RPBE ΔSCF on r²SCAN+rVV10 geometries predicts that a Si atom (in C2H6ClSi; bonded to 2 C and Cl, and to Ni of the surface) of reacted SiMe2Cl2 (split into C2H6ClSi (on Al and Ni) and Cl (on Al and Ni)) on clean NiAl(110) surface (coverage = 1.08/nm2) (remark: not checked against measurements; other products may be lower) has a core-level Si 2p3/2 binding-energy shift (relative to Si bonded to 2 C and 2 Cl in gaseous SiMe2Cl2, after adding the adsorbate-free surface's work function) of -2.98 eV.
PBEsol ΔSCF on r²SCAN+rVV10 geometries gives a Si atom (in C3H9Si; bonded to 3 C, and to N of the surface) of the adsorbed product of the step N-H* + SiMe3(NMe2) → N-SiMe3* + HNMe2 on (101) surface of α-cristobalite SiO$_{2}$ with NH$_{2}$ at a coverage of 4.9 nm⁻² (coverage = 0.61/nm2) (remark: not checked against measurements; one of several forms of this termination; the surface is metastable, as it has a lower form; the product may have lower forms) a Si 2p3/2 core-level shift relative to Si bonded to N and 3 C in gas-phase SiMe3(NMe2) of -0.92 eV.
PBEsol ΔSCF on r²SCAN+rVV10 geometries gives a Si atom (in H7NSi3; bonded to 3 H and N, and to Ti of the surface) of reacted trisilylamine (split into H8NSi3 (on Si and Ti) and H (on Si and Ti)) on bare C54-phase TiSi$_{2}$(001) (coverage = 0.64/nm2) (remark: not checked against measurements; the thin slab distorts; the surface is metastable, as it has a lower form; other products may be lower) a Si 2p3/2 XPS chemical shift vs. Si bonded to 3 H and N in the free SiH$_{3}$(NSi$_{2}$H$_{6}$) molecule, corrected by adding the work function of the surface without the adsorbate of -2.05 eV.
r²SCAN ΔSCF on r²SCAN+rVV10 geometries gives a Si atom (bonded to 2 N and 2 C) of intact adsorbed SiMe2(NMe2)2 on bare amorphous InGaZnO4 (coverage 0.86 per nm²) (remark: not checked against measurements; one small patch, and a learned potential made the glass) a Si 2p3/2 CLS w.r.t. Si coordinated to 2 N and 2 C in the free Me2Si(NMe2)2 molecule of 1.97 eV, an initial-state part of the Si 2p3/2 shift (relative to Si bonded to 2 N and 2 C in gaseous SiMe2(NMe2)2) of 3.02 eV and a final-state (screening) part of the Si 2p3/2 shift (relative to Si bonded to 2 N and 2 C in gaseous SiMe2(NMe2)2) of -1.05 eV.
PBEsol ΔSCF on r²SCAN+rVV10 geometries gives a Si atom (in C2H6ClSi; bonded to 2 C and Cl, and to O of the surface) of reacted SiMe2Cl2 (split into C2H6ClSi (on O) and Cl (with no bond to the surface)) on amorphous Al$_{2}$O$_{3}$ with 7.2 OH groups/nm² (coverage = 0.90/nm2) (remark: not checked against measurements; one small patch, and a learned potential made the glass; the surface is metastable, as it has a lower form; other products may be lower) a core-level Si 2p3/2 binding-energy shift (relative to Si bonded to 2 C and 2 Cl in gaseous SiMe2Cl2) of -0.93 eV.
HSE06 ΔSCF on r²SCAN+rVV10 geometries gives a Si atom (in H8NSi3; bonded to 2 H and N, and to Ge of the surface) of reacted trisilylamine (split into H8NSi3 (on Ge) and H (on Ge)) on bare Ge(100), with buckled dimers (p(2×2)) (coverage 0.78 per nm²) (remark: not checked against measurements; other products may be lower) a Si 2p3/2 core-electron binding energy shift (ΔCEBE) relative to Si attached to 3 H and N in an isolated SiH$_{3}$(NSi$_{2}$H$_{6}$) molecule of -1.53 eV.
PBEsol ΔSCF on r²SCAN+rVV10 geometries gives a Si atom (in SiH3; bonded to 3 H, and to O of the surface) of reacted Si2H6 (split into SiH3 (on Si) and H4OSi (with OH from the slab, with no bond to the surface)) on Si(100)-(2×1), with one OH and one H on each dimer, and every OH on the same side of the row (coverage 0.85 per nm²) (remark: not checked against measurements; other products may be lower) a ΔE$_{B}$(Si 2p3/2) relative to Si coordinated by 3 H and one Si in Si$_{2}$H$_{6}$ gas of -0.93 eV.
HSE06 ΔSCF on r²SCAN+rVV10 geometries predicts that a Si atom (in C3H10NSi; bonded to N and 3 C) of reacted SiMe3(NHSiMe3) (split into C3H9Si (on O) and C3H10NSi (on Hf)) on bare monoclinic HfO2(-111) (coverage 0.76 per nm²) (remark: not checked against measurements; other products may be lower) has a core-level Si 2p3/2 binding-energy shift (relative to Si bonded to N and 3 C in gaseous SiMe3(NHSiMe3)) of -0.75 eV.
r²SCAN ΔSCF on r²SCAN+rVV10 geometries gives a Si atom (bonded to 2 F, and to 3 Ru of the surface) of intact adsorbed SiF2 on Ru(0001) (clean surface) (coverage = 0.99/nm2) (remark: not checked against measurements) a Si 2p3/2 BE shift from Si with 2 bonded F neighbors in SiF$_{2}$ vapor (WF of the adsorbate-free surface added) of -4.78 eV, an initial-state contribution to ΔCEBE(Si 2p3/2) w.r.t. Si bonded to 2 F in an isolated SiF$_{2}$ molecule, with the work function φ of the adsorbate-free slab added of -0.26 eV and a final-state (FS) term of the Si 2p3/2 CLS (ref. Si bound to 2 F in SiF$_{2}$ gas, adsorbate-free surface WF added) of -4.52 eV.
RPBE ΔSCF on r²SCAN+rVV10 geometries predicts that a Si atom (in C3H9Si; bonded to 3 C, and to Ta of the surface) of reacted SiMe3Cl (split into C3H9Si (on Ta) and Cl (on Ta)) on structurally distorted (100)-oriented cubic TaN with a bare surface (coverage = 0.65/nm2) (remark: not checked against measurements; the thin slab distorts; the surface is metastable, as it has a lower form; the slab is probably too thin, so it may be 0.4 eV off; other products may be lower) has a Si 2p3/2 core-electron binding energy shift (ΔCEBE) from Si attached to 3 C and one Cl in an isolated Si(CH3)3Cl molecule after adding the work function of the surface without adsorbate of -4.20 eV.
PBEsol ΔSCF on r²SCAN+rVV10 geometries gives a Si atom (bonded to 4 Br) of intact adsorbed SiBr4 on clean RuAl(110) surface (coverage = 1.00/nm2) (remark: not checked against measurements; at best metastable, as a reacted form is lower) a Si 2p3/2 BE shift from Si with 4 bonded Br neighbors in SiBr$_{4}$ vapor (WF of the adsorbate-free surface added) of -2.46 eV.
r²SCAN ΔSCF on r²SCAN+rVV10 geometries predicts that a Si atom (bonded to 4 Cl, and to O of the surface) of intact adsorbed SiCl4 on clean MgO(100) surface (coverage = 0.71/nm2) (remark: not checked against measurements; a bond of the surface opens) has a Si 2p3/2 BE shift from Si with 4 bonded Cl neighbors in SiCl$_{4}$ vapor of -2.23 eV, an initial-state part of BE(Si 2p3/2) − BE(2p3/2 of Si bonded to 4 Cl in SiCl$_{4}$ gas) of -1.05 eV and a final-state relaxation contribution to the Si 2p3/2 chemical shift from silicon bonded to 4 chlorine atoms in the free SiCl$_{4}$ molecule of -1.18 eV.